Crystal  Space group  Case  Functional  Remark  Result  lab value
Ga2GeTe (110)  I-42d, No. 122  16.8 Å thick film  vdW-DF2  -  electron affinity 4.44 eV  -
Ti3Rh6Fe2Co  C2/m, No. 12  -  PBEsol  -  mean distance from Co to its 12 nearest neighbours 2.639 Å; mean distance from Fe to its 12 nearest neighbours 2.653 Å  -
Ga2Al4As5Sb  R3, No. 146  Cd_{Al} (next to 4 As), 1 out of 16  r2SCAN  -  lattice constant a 7.048 Å; lattice constant c 20.11 Å; mean distance from the doped site to its 4 nearest neighbours 2.631 Å; change in volume per atom 0.804 %  -
InTaOBr4  C2, No. 5  two-dimensional crystal, 1L  HSE06  -  ionization potential 6.62 eV  -
CmPd3  -  (111) thin film, ca. 7 Å thick  HSE06  not the ground state  work function 3.91 eV  -
hexagonal Ga2S3  -  Br_{S} (site 3 of 3), 1 out of 18  HSE06  -  calculated widest gap near the Fermi level 1.889 eV; calculated gap between filled and empty levels 0.000 eV  undoped Ga2S3 (Cc): band gap 3.2 eV
Ga5As3Se3  Pmm2  -  HISS  -  bulk modulus 55 GPa  -
BaAl4SeS6  P1, No. 1  intermediate pair  r2SCAN  doubtful: the reference from which the result counts may be unsound  interaction energy of the pair (negative for attraction) -0.030 eV  -
W2MoSiC4 (11-20)  P3m1, No. 156  4.7 Å thick film  mTASK  -  calculated smallest direct gap 0.369 eV  -
SrLa2Ag2Al7  C2/m, No. 12  Va_{Al}^{×} (6-fold site), 36-atom cell, μi = μi(pure element)  OFR2  doubtful: it includes the strain energy of another functional's geometry  defect formation energy 2.04 eV  -
TlYbS2  R-3m  neutral S vacancy, 28-atom cell, from the pure elements  PBEsol  -  defect formation energy 0.86 eV  -
Pd3Au4Cu  C2/m, No. 12  Va_{Pd}^{×} (next to 8 Au and 4 Pd), 32-atom cell, μi = μi(pure element)  PBEsol  -  defect formation energy 1.09 eV  -